Simulation summary

| crystal | symmetry | experiment | functional | enthalpy of formation [eV/atom] |
|---|---|---|---|---|
| CsSnBi | Imm2 | - | r2SCAN meta-GGA | -0.38 |
| Ba3Al3Ge2Si | P-62m | - | r²SCAN+rVV10 | -0.55 |
| CsSbTe4 | P2_1/c | - | r²SCAN+rVV10 | -0.40 |
| Ti6Ge2N9 | R-3m | - | r2SCAN meta-GGA | -1.40 |
| ScMnCo4Sn2 | I4_1/amd | - | GGA-PBEsol | -0.25 |
| CaRh3Ga2 | P6/mmm | - | r2SCAN meta-GGA | -0.70 |
| CdAsP | I212121 | - | HSE06 hybrid DFT | -0.13 |
| LiAg2Sb | I4/mmm | - | r2SCAN meta-GGA | -0.21 |
| gallium phosphide | R3m | GaP (sphalerite, F-43m): formation enthalpy = -24.4 kcal/mol (298 K, dissociation pressure) | r2SCAN meta-GGA | -0.52 |
| SnGeSi2 | I-42d | - | r2SCAN meta-GGA | 0.10 |
| SrBi2Ti2Nb2O12 | P-4m2 | - | r2SCAN meta-GGA | -2.55 |
| calcium metavanadate | C2/c | CaV2O6 (C2/m): formation enthalpy = -2329.3 kJ/mol (single crystal, 298 K) | r²SCAN+U | -2.68 |
| ZnSc8Hf3Zr4N16 | R3m | - | r2SCAN meta-GGA | -1.99 |
| Ti2GaB2 | P-6m2 | - | GGA-PBEsol | -0.87 |
| CuAlO2 | P63/mmc | - | r²SCAN+U | -2.38 |
| Be6PdPtTe8 | Pmm2 | - | r²SCAN+rVV10 | -0.40 |
| RhIr2Sn3 | Amm2 | - | r2SCAN meta-GGA | -0.33 |
| Ba3Te2O9 | P6_3/mmc | - | r2SCAN meta-GGA | -2.16 |
| Be2AlPN4 | P-4m2 | - | HSE06 hybrid DFT | -0.91 |
| Li5Ga2Al2 | P-3m1 | - | GGA-PBEsol | -0.29 |
| NiCu3Ga4Al4 | I-42m | - | r2SCAN meta-GGA | -0.23 |
| cesium aluminate | Fd-3m | - | r²SCAN0 | -2.81 |
| ThOs2P2 | Pnma | - | r2SCAN meta-GGA | -0.90 |
| Na6Zn5Mo11N22 | P3m1 | - | GGA-PBEsol | -0.48 |
| TlMnAlO5 | Pbam | - | r²SCAN+U | -2.01 |
| ScNiC2 | Amm2 | - | GGA-PBEsol | -0.37 |
| Hf4GeN3 | P6_3/mmc | - | r²SCAN+rVV10 | -1.61 |
| MgPdO3 | P-31c | - | r²SCAN+rVV10 | -1.50 |
| GdFePd6 | Fm-3m | - | r2SCAN meta-GGA | -0.45 |
| Li2NiOsIr4 | Pmm2 | - | r2SCAN meta-GGA | -0.09 |
| GaSiTe2 | P3m1 | - | r²SCAN+D4 | 0.04 |
| pyrochlore Gd2Mn2O7 | - | - | r2SCAN meta-GGA | -2.87 |